Formula & Symmetry & Functional & Result & experiment \\
\hline
Pb7CdTi8O24 & P4mm & B3LYP & density 6.83 g/cm³; energy above competing phases 20 meV/atom & - \\
KHg(OCN)3 & Pnma & r2SCAN+rVV10 & density 3.54 g/cm³; energy above competing phases 198 meV/atom; cohesive energy 4.99 eV/atom & - \\
orthorhombic bismuth ferrite & - & r2SCAN+U+rVV10 & density 8.72 g/cm³; energy above competing phases 13 meV/atom & BiFeO3 (R3c): density 8.31 g/cm³ (polycrystal, pycnometer) \\
rhombohedral Fe₆CoGe & R3̄m, rhombohedral & DFT-r2SCAN & density 8.21 g/cm³; energy above competing phases 27 meV/atom; cohesive energy 4.65 eV/atom; states at Fermi level 0.46 per eV per atom & - \\
orthorhombic La₅RhBi₂ & Pnma, orthorhombic & r2SCAN+rVV10 & density 7.90 g/cm³; energy above competing phases -3 meV/atom; cohesive energy 4.92 eV/atom; states at Fermi level 0.80 per eV per atom & - \\
rhombohedral zinc fluorosilicate (ZnSiF₆) & R3̄, rhombohedral & DFT-r2SCAN & density 3.90 g/cm³; energy above competing phases -31 meV/atom; cohesive energy 4.54 eV/atom & - \\
Mo2Te3Se & P63/mmc & r2SCAN+rVV10 & density 7.37 g/cm³; energy above competing phases 9 meV/atom; cohesive energy 4.11 eV/atom & - \\
orthorhombic Th₃B₂N₃ & Cmmm, orthorhombic & DFT-r2SCAN & density 10.88 g/cm³; energy above competing phases 21 meV/atom; cohesive energy 6.97 eV/atom; states at Fermi level 0.32 per eV per atom & - \\
Tl3SbS3 & R3m & DFT-r2SCAN & density 6.79 g/cm³; energy above competing phases -8 meV/atom; cohesive energy 2.96 eV/atom & - \\
rhombohedral La₃BiO₆ & R3̄, rhombohedral & DFT-r2SCAN & density 6.61 g/cm³; energy above competing phases 56 meV/atom; cohesive energy 6.17 eV/atom & - \\
monoclinic BiCd₂AlO₆ & P2₁/c, monoclinic & DFT-r2SCAN & density 8.02 g/cm³; energy above competing phases 40 meV/atom; cohesive energy 4.14 eV/atom & - \\
rhombohedral CsClF₂ & R3̄m, rhombohedral & r2SCAN+rVV10 & density 4.07 g/cm³; energy above competing phases -82 meV/atom; cohesive energy 2.87 eV/atom & - \\